| crystal | space group | system | method | result |
|---|---|---|---|---|
| one Ca atom on free-standing monolayer InSe with one Se vacancy in the upper face | - | where it lands from below | r²SCAN+rVV10 | Bader charge on the Ca atom 1.49 e; Hirshfeld spin moment of Ca 0.00 μB; total magnetic moment 0.0 μB; shortest Ca–Se distance d$_{min}$ 2.72 Å |
| tetragonal WSi$_{2}$ (tungsten silicide) | #139 | Ca dopant on a Si site | r2SCAN | Bader charge on Ca 1.09 e; magnetic moment on the Ca atom 0 μB; V$_{rel}$ 13.4 Å3; closest Ca-Si contact 2.68 Å; closest Ca-W contact 2.71 Å |
| TaSi2 | P6222 | Ca on Ta's site | r2SCAN | Bader charge on Ca 1.08 e; magnetic moment on the Ca atom 0 μB; V$_{rel}$ 10.0 Å3; closest Ca-Si contact 2.66 Å; closest Ca-Ta contact 3.25 Å |